Simulation summary

With DFT (r2SCAN), we obtain for the In(Sn) defect in cubic Nb₃Sn (site fraction 1/8) a DOS within ~0.4 eV of EF of 1.114 states/eV per atom.
With hybrid DFT (HSE06), we obtain for a sheet of NaAlP₂Se₆ a VBM depth below vacuum of 6.82 eV.
With DFT (LDA), we obtain for the Bi(Sb) defect in Zr₅Al₂Sb (zirconium aluminum antimonide) in Fmmm, #69 (site fraction 1/4) (remark: doubtful: it includes the strain energy of another functional's geometry) a ΔE_sub of 0.88 eV.
With DFT (r2SCAN), we obtain for the neutral v(Cu) defect in Ag-Cu compound Ag₈Cu in P3̄m1, #164 (Ag-rich environment, 36 atoms per supercell) a formation energy of 0.96 eV.
Calculations on the (101̄1) face of Ta-Al compound Ta₆Al₇ in R3̄m, #166 (13.1-Å-thick slab) with DFT (r2SCAN) yield a γ_surf of 2.17 J/m^2.
With r2SCAN+SOC, we obtain for the (112̄0) face of TiVMo₂N₄ (titanium vanadium molybdenum nitride) in P6̄m2, #187 (7.0-Å-thick slab) a workfunction of 3.88 eV.
Calculations on the (1 1 0) face of Ba-Hg compound BaHg₂ in Imma, #74 (4.3-Å-thick slab) with DFT (PBEsol) yield a γ_surf of 0.57 J/m^2.
With hybrid DFT (HSE06), we obtain for the (0 1 0) face of Y-Fe-Ir-Ga compound Y₂FeIrGa₄ in Amm2, #38 (8.4-Å-thick slab) (remark: not the ground state) a workfunction of 4.02 eV.